{"compound": "ZrGeTe4", "space_group": "Cmc21", "method": "DFT-HSE06", "remark": "doubtful: the step to a band edge, which was taken from another method's bands, may not hold here", "calculated smallest valence-to-conduction band gap at the same k-point [eV]": 0.689}
{"compound": "Al1 In1 N3 Sc1", "space_group": "P3m1", "system": "neutral vacant aluminum site, supercell of 24 atoms", "method": "DFT-HSE06", "remark": "doubtful: the moment doesn't fit the electron count, so bands are partly filled on this k-mesh", "calculated widest band gap in the vicinity of the Fermi level [eV]": 1.542, "calculated gap between the highest occupied and lowest unoccupied levels [eV]": 0.000, "net spin magnetisation per cell [μ_B]": 1.999, "maximum site-projected spin moment [μ_B]": 0.428}
{"compound": "LiHg3", "space_group": "P63/mmc", "system": "Mg substituting for Li, under +1.2% of biaxial strain in the (0001) plane, 25% Mg", "method": "DFT-r2SCAN", "remark": "doubtful", "density of electronic states g(E) within roughly 0.4 eV on either side of the Fermi level [states/eV per atom]": 0.259}
{"compound": "Al1 In1 N3 Y1", "space_group": "P3m1", "method": "r2SCAN0", "calculated smallest valence-to-conduction band gap at the same k-point [eV]": 4.148}
{"compound": "ordered La2Hf1.5Ti0.5O7", "space_group": "R-3m", "method": "HSEsol", "remark": "doubtful: it includes the strain energy of another functional's geometry", "mixing enthalpy with respect to Fd-3m La2Ti2O7 and Fd-3m La2Hf2O7 [meV/atom]": 2.071}
{"compound": "ordered In0.5Ga0.5P0.5As0.5", "space_group": "I2_12_12_1", "method": "DFT-PBEsol", "calculated E_gap [eV]": 0.38}
{"compound": "(11-20)-oriented Na1 S1 Sc1 Te1 surface", "space_group": "R3m", "system": "6.0 Å slab", "method": "MS2", "ionization potential (IP) [eV]": 4.78}
{"compound": "3R-TaSe2", "space_group": "R3m", "method": "PBE+D3(BJ)", "density of electronic states g(E) within roughly 0.2 eV on either side of the Fermi level [states/eV per atom]": 0.784, "avg. Fermi velocity vF [10⁵ m/s]": 2.761}